First-principles data

| Formula | Space group | Case | experimental value | Method | Remark | Calculated E$_g$ [eV] |
|---|---|---|---|---|---|---|
| hexagonal SrPd$_2$In | P6$_3$/mmc | uniaxially strained by +1% along [11$\bar{2}$0], zero transverse strain | - | HSE06 | - | 0.00 |
| tetragonal Cs$_2$HgGeSe$_4$ | I$\bar{4}$2m | -3.6% uniaxial strain parallel to [110] | - | r²SCAN50+SOC | - | 4.69 |
| rhombohedral Al$_7$P$_6$As | R3m | - | - | HSE06 | - | 1.96 |
| hexagonal NbCu$_2$ | P6/mmm | - | - | MS-PBEl | - | 0.00 |
| MgSn | Pm-3m | - | - | HSE06 | - | 0.00 |
| tetragonal Sr$_2$Se$_3$ | I4$_1$md | at 2 GPa | - | HSE06 | - | 1.20 |
| rhombohedral InGaZnO$_4$ | R3m | ε$_{biax}$ = -1% in the (0001) plane | unstrained InGaZnO4 (R-3m): band gap = 3.5 eV (single crystal) | r²SCAN0 | - | 4.03 |
| TiSi5Mo2Ru4 | I4/mmm | - | - | HISS | - | 0.00 |
| tetragonal ScGa$_5$N$_6$ | P$\bar{4}$m2 | using the ScAl$_5$N$_6$ cell parameters | - | HSE06 | - | 3.47 |
| monoclinic Sr$_2$MgI$_6$ | C2/m | - | - | PBEsol | - | 3.05 |
| Ge3S5Se | Cm | +1% biaxial strain in the (001) plane | - | rVV10 | doubtful: the gap is so narrow that the bands may be crossed or inverted | 0.13 |
| trigonal CaMg$_2$BiAs | P3m1 | - | - | r2SCAN | - | 1.14 |
| orthorhombic Mg$_2$GaPN$_4$ | Pmn2$_1$ | - | - | M05 | - | 5.26 |
| monoclinic LaYTa$_2$O$_8$ | P2 | (001) in-plane biaxial strain of +2.4%, no out-of-plane cell relaxation | - | HSE06 | - | 5.60 |
| rhombohedral In$_5$As$_4$Sb | R3m | -1.5% uniaxial strain parallel to [11$\bar{2}$0] | - | HSE06 | - | 0.00 |
| YScIn2N4 | Pmm2 | -3% uniaxial strain along [001] | - | DD-RSH-CAM | - | 2.57 |
| monoclinic K$_2$InCl$_5$ | C2 | - | - | CAM-B3LYP+SOC | - | 7.93 |
| rhombohedral Cd$_2$Zn$_3$S$_2$Te$_3$ | R3m | - | - | DD-RSH-CAM | - | 1.21 |
| Hf2Ti2Se5S3 | P1 | - | - | LDA | - | 0.00 |
| hexagonal Nb$_4$C$_2$SnS | P$\bar{6}$m2 | - | - | HSE06 | - | 0.00 |
| rhombohedral ZrS$_2$ | R$\bar{3}$m | ε$_{biax}$ = -1.5% in the (0001) plane | unstrained ZrS2 (phase not stated): band gap = 1.68 eV (single crystal, 298 K, indirect, E perpendicular to c, optical transmission) | HSE06+D3(BJ) | - | 1.49 |
| C2F6O3 | P-1 | - | - | LDA | - | 4.59 |
| trigonal Ta$_3$Zr$_3$CN$_2$ | P3m1 | - | - | r²SCAN+SOC | - | 0.00 |
| M-LiTa$_3$O$_8$ | - | - | - | mTASK | - | 4.69 |